Q: What does r2SCAN meta-GGA give for Lu3ScSb4 (space group Pm-3m)?
A: The volume per atom is 27.4 Å³/atom.

Task: estimate the GGA-PBEsol result for CuAl2-type iron digermanide (+3% [100] uniaxial strain).
Answer: volume per atom 14.1 Å³/atom

Q: What does r2SCAN meta-GGA give for TaGaF3 (space group Pm-3m)?
A: The volume per atom is 15.0 Å³/atom.

Task: estimate the HSE06 hybrid DFT result for Ta5W4Co (space group P4/mmm).
Answer: volume per atom 16.3 Å³/atom